crystal & symmetry & system & functional & remark & result \\
\hline
cobalt metal (Co) & P6$_{3}$/mmc, no. 194 & tensile axis ∥ [10$\bar{1}$1], all other σ$_{ij}$ = 0 & RPBE & not checked against measurements & nominal tensile strain at the stress maximum 6.6 % \\
the gas-phase protolysis ScCl3 + CH3SH → Sc(CH3S)Cl2 + HCl & - & - & collision-limit rate theory on CCSD(T)//ωB97X-D3(BJ) & the same calculation in ωB97M-V missed its lab check on rates; no saddle was found, and the real rate may be far lower & log10 rate constant (upper bound, cm3 molecule-1 s-1, 100 °C, high-P limit) -19.9; log10 rate constant (upper bound, cm3 molecule-1 s-1, 200 °C, high-P limit) -17.8; log10 rate constant (upper bound, cm3 molecule-1 s-1, 300 °C, high-P limit) -16.3; log10 rate constant (upper bound, cm3 molecule-1 s-1, 400 °C, high-P limit) -15.3 \\
β-phase Si$_{3}$N$_{4}$(0001) at coverages of 6.0 NH$_{2}$ nm⁻² and 6.0 NH nm⁻² & - & reaction N-AlMeCl* + N2H4 → N-AlCl(NHNH2)* + CH4 (co-reactant's ligand exchange; following N-H* + AlMe2Cl → N-AlMeCl* + CH4; the grafted Al is bonded to one N and two NH2 of the surface), A$_{cell}$ = 1.50 nm² & HSE06-D3(BJ)//r2SCAN+rVV10 & - & energy of the slab's lowest unoccupied state relative to the vacuum level after reaction and removal of any gas-phase product -0.82 eV \\
amorphous mixed oxide of indium, gallium and zinc in the atomic proportions 1:3:2 & - & H atom (neighbours Zn at 1.58 Å (which has 2 O), Ga at 1.83 Å (4 O); nearest O at 2.31 and 2.37 Å) at an O vacancy with one H 2.6 Å away (charge -1; as H on metal; the missing O was bonded to 1 Ga and 3 Zn; the metals nearest to the vacant site are Ga at 1.5 Å, Zn at 1.7 Å, Zn at 1.8 Å, Zn at 3.0 Å and Ga at 3.3 Å) & HSE06 on r2SCAN geometries & such values missed their lab check, which had only other elements; a learned potential made the glass; metals trap two of the electrons, and in HSE06 such forms are almost never as stable as charge +1 & ²H QCC (C_Q) 0.080 MHz; η$_{Q}$ 0.20 \\
a single Co adatom on Mo(211) & - & - & transition-state theory on PBEsol with r2SCAN+rVV10's prefactor & the same calculation in r2SCAN+rVV10 missed its lab check on barriers; functionals disagree on its spin & adatom hop rate per path along the second-easiest diffusion direction at 25 °C 3.2e-16 s⁻¹; adatom hop rate per path along the second-easiest diffusion direction at 100 °C 1.4e-10 s⁻¹; adatom hop rate per path along the second-easiest diffusion direction at 250 °C 0.00036 s⁻¹; adatom hop rate per path along the second-easiest diffusion direction at 400 °C 1.3 s⁻¹ \\
alpha-aluminium oxide & - & vanadium substitutional on Al, q = +2, defect density 1×10²⁰ cm⁻³, without phonon-carrier scattering & r2SCAN + T-matrix and Boltzmann transport & this method missed its lab check on dopants that give free carriers; the defect's scattering is probably a little low & mean defect-induced phonon scattering rate at 2 THz 0.49 ns⁻¹; mean defect-induced phonon scattering rate at 3 THz 3.1 ns⁻¹; mean defect-induced phonon scattering rate at 4 THz 15 ns⁻¹; mean defect-induced phonon scattering rate at 6 THz 190 ns⁻¹; mean defect-induced phonon scattering rate at 8 THz 150 ns⁻¹; mean defect-induced phonon scattering rate at 12 THz 140 ns⁻¹ \\
titanium monosilicide (TiSi) & Pnma, no. 62 & Pt diffusion by exchange with a vacancy, replacing silicon, paired with a silicon vacancy, axes b < c < a, rich limits from the pure elements or spontaneous vacancy formation, competing compounds not considered & RPBE on r2SCAN geometries & the same calculation in r2SCAN missed its lab check; an upper bound; diffusion in real samples may be far faster & Ti-rich activation energy for diffusion via equilibrium vacancies 3.76 eV; Si-rich activation energy for diffusion via equilibrium vacancies 5.24 eV \\
clean (10$\bar{1}$0) surface of AlN & - & B atom (bonded to 3 F, and to N of the surface) of intact adsorbed BF3, θ = 1.08 nm⁻² & r2SCAN on r2SCAN+rVV10 geometries & at best metastable, as a reacted form is lower; a bond of the surface opens & ground-state QTAIM charge of B 2.39 e; q$_{Bader}$(B) with the core hole (hole charge included) 1.88 e; ΔN$_{Bader}$ of the adsorbate (core-hole state minus ground state, overestimates charge transfer) 0.83 \\
rutile TiO2 & P42/mnm & Re on Ti's site, charge 0, spin 3/2, about D2h symmetry, nucleus: O with 2 Ti at 1.95 Å and 1 Re at 2.00 Å, 2.0 Å from the atom with the most spin, mean of 2 alike & DFT-HSE06 & - & smallest-magnitude principal value of the ¹⁷O hyperfine tensor 1.19 MHz; intermediate-magnitude principal value of the ¹⁷O hyperfine tensor 1.27 MHz; ¹⁷O A-tensor eigenvalue of largest magnitude 5.19 MHz; core-polarization contribution to the ¹⁷O isotropic hyperfine coupling constant 1.09 MHz \\
N_O-H complex near the a-Al$_{2}$O$_{3}$/a-InGaZnO$_{4}$ interface & - & distance from interface 2 into the amorphous InGaZnO$_{4}$: 0.6 Å & DFT-HSE06 & one site in one model; includes a wider rearrangement of the stack; not checked against measurements & E$_{b}$(H) referenced to H interstitial 4.7 Å inside a-InGaZnO$_{4}$, bound > 0, E$_{F}$ = E$_{C}$ of a-InGaZnO$_{4}$ 1.00 eV \\
ZB GaN containing 25% strontium and 25% titanium (cation basis) & - & zero pressure, one Ga$_{24}$Sr$_{12}$Ti$_{12}$N$_{48}$ SQS & r2SCAN+rVV10 & - & volume per cation 27.20 Å³ \\
fourth transition state in the aqueous cleavage of the Ge-N bond of GeF3-NH2 (a cluster model of the oxidised surface of a nitride of Ge) by HCl & - & 3 further explicit waters, etchant at 1 mol/L, its parts already together, associative path; at this point: Ge-N breaks and 3 H transfers & B3LYP-D4/C-PCM & - & Ge-N bond distance (bond to the leaving group) 2.846 Å; unsigned wavenumber of the imaginary mode 167 cm⁻¹ \\
a-In$_{2}$O$_{3}$ & - & reaction In-O + NH3 → In-NH2 + H-O of one molecule with one In-O bond, lowest among the bonds of this kind examined & r2SCAN on r2SCAN+rVV10 geometries & barely checked against measurements; a learned potential made the glass; probably about 0.2 eV too low, to judge by coupled cluster on molecules; the search is unsure in glasses with a metal & TS energy (relative to the isolated molecule and bare glass) 1.03 eV \\
solid Cr(C8H12BN)(CO)3 (C8H12BN has SMILES C1=CB2CCCCN2C=C1) & - & molecular crystal, space group P21/c, Z = 4 in the primitive cell & rev-vdW-DF2 & this method missed its lab check on differences between like compounds; melting and decomposition are ignored; this method overstates metal-organics' vapor pressures, on average over tenfold; this functional's sublimation energies depend on the pseudopotentials & base-10 logarithm of the vapor pressure in Pa at 25 °C -3.2; base-10 logarithm of the vapor pressure in Pa at 100 °C 0.7; base-10 logarithm of the vapor pressure in Pa at 150 °C 2.5; base-10 logarithm of the vapor pressure in Pa at 200 °C 3.9; sublimation temperature T$_{sub}$ at a vapour pressure of 1 mmHg 412 K \\
WS$_{2}$ (2H polytype, P63/mmc) containing 7.7×10²⁰ Ge atoms per cm³ on 2.08% of its S lattice sites & - & bulk van der Waals crystal, ordered neutral dopants, lattice fixed at undoped-host r2SCAN+rVV10 values, 3m site, without spin-orbit coupling & LAK on r2SCAN+rVV10 geometries & not checked against measurements; another form is close in energy, and other methods may prefer it; other states lie between the host-like edges & calculated dopant-induced band-gap change ΔE$_{g}$ between host-derived band edges -0.054 eV \\
the reaction CHCHCCHCH2CHC* → CCHCH2CHCCHC* + H* on Pt(111) & - & - & RPBE//rev-vdW-DF2 & - & reaction barrier measured from the adsorbed reactant 0.96 eV \\
In-Ga-O in the amorphous phase (In:Ga at. ratio 1:1) & - & O atom (bonded to 1 In and 3 Ga at 1.94 to 2.25 Å), pristine structure from quench run 8 & HSE06 on r2SCAN geometries & such values missed their lab check; a learned potential made the glass & electric quadrupole coupling constant C_Q of the O-17 nucleus 4.47 MHz \\
amorphous mixed oxide of indium, gallium and zinc in the atomic proportions 1:4:1 & - & H atom (of a hydroxyl; nearest O at 0.965 and 2.16 Å; its O has In at 2.08 Å (which has 5 O), Ga at 2.13 Å (5 O), In at 2.36 Å (6 O)) at interstitial H (charge -1; as a hydroxyl; nearest metals Ga at 2.5 Å, Ga at 2.7 Å, In at 2.7 Å, In at 2.7 Å and Zn at 2.8 Å) & LAK on r2SCAN geometries & such values missed their lab check, which had only other elements; a learned potential made the glass; metals trap two of the electrons, and in HSE06 such forms are almost never as stable as charge +1; includes a lasting rearrangement of the glass & ²H QCC (C_Q) 0.297 MHz; η$_{Q}$ 0.03 \\
amorphous mixed oxide of indium, gallium and zinc in the atomic proportions 1:3:6 & - & metal atom (of those within 4 Å) whose 1s level changes most at an O vacancy (charge +2) & r2SCAN ΔSCF & not checked against measurements; a learned potential made the glass; without the cell's charged background, about 0.2 eV higher per unit of positive charge; most sites include a lasting rearrangement of the glass & avg. ΔBE(Ga 2p) (7 Ga sites, vs. mean Ga BE of the defect-free film) 0.42 eV; lowest shift in Ga 2p core-electron binding energy (ΔCEBE) among 7 gallium sites, measured from the gallium mean in the defect-free film -0.18 eV; Ga 2p chemical shift with respect to the average Ga 2p binding energy in the defect-free film, highest of 7 sites where that atom is gallium 0.78 eV; avg. ΔBE(In 3d) (6 In sites, vs. mean In BE of the defect-free film) 0.47 eV; lowest shift in In 3d core-electron binding energy (ΔCEBE) among 6 indium sites, measured from the indium mean in the defect-free film 0.14 eV; In 3d chemical shift with respect to the average In 3d binding energy in the defect-free film, highest of 6 sites where that atom is indium 0.67 eV \\
extra Sr atom in amorphous phosphosilicate with eight Si per P & - & net charge +2, Fermi energy at midgap, cell average over ground-state sites & DFT-r2SCAN & not checked against measurements; the glass is a bond-switching model & solution energy referenced to bulk Sr -3.04 eV; solution energy (atomic Sr reference) -4.87 eV \\
amorphous In-Ga-Zn oxide (In:Ga:Zn = 3:1:1) & - & O atom (bonded to 3 In and 1 Ga at 2.08 to 2.28 Å), defect-free, quenched sample 5 & HSE06 on r2SCAN geometries & such values missed their lab check; a learned potential made the glass & electric quadrupole coupling constant C_Q of the O-17 nucleus 2.12 MHz \\
gas-phase reaction Hf(OMe)3(OtBu) → Hf(OMe)3 + OtBu & - & - & a collision-limit estimate on CCSD(T)//PBE0-D3(BJ) & not checked against measurements & common logarithm of an upper bound on the high-pressure-limit rate constant in s⁻¹ at 200 °C -36.1; common logarithm of an upper bound on the high-pressure-limit rate constant in s⁻¹ at 300 °C -26.2; common logarithm of an upper bound on the high-pressure-limit rate constant in s⁻¹ at 400 °C -19.2 \\
freestanding Hf$_{0.5}$Zr$_{0.5}$O$_{2}$ membrane with (011) faces and 8 cation layers, derived from the polar oIII polymorph (Pca2_1) & - & polarization along the c axis, alternating Hf/Zr layers, coverage of 3 NH$_{3}$ per 37 Å² on each surface & r2SCAN+rVV10 & not checked against measurements; the bare film is only metastable; it may have no barrier to the lower form; some molecules are loosely bound and turn easily; sensitive to the arrangement of H; only metastable & Δ(E$_{vac}$ − E$_{VBM}$) relative to the bare film (bulk VBM, mean of the two faces) -0.96 eV \\
H$_{3}$O⁺-assisted hydrolysis of Si(OSiH$_{3}$)(OH)$_{2}$–OSiH$_{3}$ (a cluster mimicking SiO$_{2}$) at the Si–O bond in water & - & 1 M etchant, 6 more waters treated explicitly, associative channel & r2SCAN-D4/SMD//B3LYP-D4 & this method missed its lab check; probably too high, as the hydronium must stay beside the bond & ΔG of the reactant complex vs. separated reactants (25 °C) 11.1 kJ mol⁻¹; free energy of intermediate 1 (adduct) at 25 °C with respect to the separated reactants 67.3 kJ mol⁻¹; G(TS2) − G(separated reactants) for H transfer at 25 °C 73.9 kJ mol⁻¹; second-intermediate free energy referenced to the free reactants (adduct, 25 °C) 75.9 kJ mol⁻¹; G(product complex) − G(separated reactants) at 25 °C 30.0 kJ mol⁻¹ \\
amorphous GaF$_{3}$ & - & ligand transfer F* + TiCl4 → Cl* + TiFCl3, which hands Cl to a top Ga atom (originally bonded to 5 F), 1.39 nm² slab cell & r2SCAN+rVV10 & a ligand has nearly transferred in the adsorbed state; one site of one small amorphous model & ΔZPE_ads (before reaction) 0.04 eV \\
bare (111)-oriented palladium surface & - & C atom (bonded to 3 H and C) of intact adsorbed EtSH, θ = 0.95 nm⁻² & r2SCAN on r2SCAN+rVV10 geometries & - & ground-state QTAIM charge of C 0.03 e; q$_{Bader}$(C) with the core hole (hole charge included) -1.12 e; ΔN$_{Bader}$ of the adsorbate (core-hole state minus ground state, overestimates charge transfer) 0.46 \\
loss of one O atom from adsorbed RuO$_{4}$ to the Ru(0001) surface, leaving RuO$_{3}$* and O*, at a CH$_{3}$ precoverage of 5.9 per nm² & - & slab cell with a surface area of 1.02 nm² & harmonic transition-state theory on optB88-vdW//rev-vdW-DF2 & the same calculation in rev-vdW-DF2 missed its lab check on clean surfaces' barriers; an adsorbed state may be short-lived; it may split as it lands; may be too fast, as any rise to the separated fragments isn't counted & base-10 logarithm of the forward reaction rate constant in s⁻¹ at 200 °C 12.4; base-10 logarithm of the forward reaction rate constant in s⁻¹ at 300 °C 12.4; base-10 logarithm of the forward reaction rate constant in s⁻¹ at 400 °C 12.5 \\
O dangling bond, one Ge back-bond, near the GeO$_{2}$/Ge(110) interface & - & 1.8 Å into the amorphous GeO2 from interface 1, total charge 0, reaction: O-H → bare O + H in a nearby bond & r2SCAN + harmonic transition-state theory & one path at one site in one model; only H's modes are counted; no tunnelling; not checked against measurements & hydrogen/deuterium rate ratio of the forward reaction at 125 °C 4.3; hydrogen/deuterium rate ratio of the forward reaction at 400 °C 2.5; hydrogen-to-deuterium isotope effect on the backward reaction rate at 125 °C 2.0; hydrogen-to-deuterium isotope effect on the backward reaction rate at 400 °C 1.6 \\
a-ZnSnO$_{3}$ & - & reaction Sn-O + H2 → Sn-H + H-O of one molecule with one Sn-O bond, lowest among the bonds of this kind examined & rev-vdW-DF2 on r2SCAN+rVV10 geometries & the same calculation in r2SCAN+rVV10 missed its lab check on reaction energies; a learned potential made the glass; the search is unsure in glasses with a metal; reducing the cations instead may be far more favourable; the attacked bond doesn't fully break & net reaction energy E$_{rxn}$ (reference: molecule in vacuum and empty glass matrix, negative values favorable) 0.14 eV \\
[Au(C$_{2}$H$_{4}$NO$_{2}$)(OH)]⁻ dissolved in water & - & linear, singlet, ligand bound by 1 amine N; ligand, in any protonation state: glycinate & B3LYP-D4/C-PCM with no outer waters & - & Au-N(amino) bond length 2.073 Å; bond length R(Au–OH) 2.018 Å \\
AB-type thermal ALD of W on W(110) (A = W(CO)$_{6}$, B = 1,3-cyclohexadiene) & - & doses: 10 Pa for 2 s then 100 Pa for 10 s, with 5 s purges, chd: 1,3-cyclohexadiene & a mean-field microkinetic model on optB88-vdW//rev-vdW-DF2 (worse than guessing on published processes) & this model missed its lab check; the model has no sink for the precursor's carbon, so any that stays limits growth; no growth of W, with solid C favoured; that may be false, as this functional puts deposition too far uphill & net W growth per cycle at 200 °C 0.00 atoms/nm²; net W growth per cycle at 300 °C 0.00 atoms/nm² \\
near-interface V_Ga, fully strained (pseudomorphic) Al$_{0.5}$Ga$_{0.5}$N on GaN(0001) & - & 1.6-Å depth in GaN relative to interface 2, (000$\bar{1}$) (N-polar) GaN face adjoining Al$_{0.5}$Ga$_{0.5}$N, bonded to 4 N atoms & HISS & one site in one model; a metastable level in HSE06; a broken-symmetry spin state; the same calculation in HSE06 missed its lab check & Fermi level position above the GaN VBM where the stable charge state changes between +1 and 0 1.25 eV \\